- CH2CHC(ads) → CHCHC(ads) + H(ads) on the Ni(111) surface: optB88-vdW//rev-vdW-DF2 (remark: not checked against measurements) energy of reaction with all species adsorbed separately 0.04 eV